First-principles data

According to r2SCAN+rVV10//rev-vdW-DF2, breakdown of RhCl(PF3)2* into RhCl(PF3)* and PF3* on an Rh(211) surface carrying a preadsorbed Cl layer of 5.6 atoms per nm² (1.78 nm² cell) (remark: the same calculation in rev-vdW-DF2 missed its lab check on clean surfaces' barriers; a bond is so stretched that an adsorbate may be little more than its pieces; an adsorbed state may be short-lived; it may split as it lands; the slab's lower magnetic state isn't used) has an activation energy (E_a) relative to the adsorbed reactant state of 0.05 eV.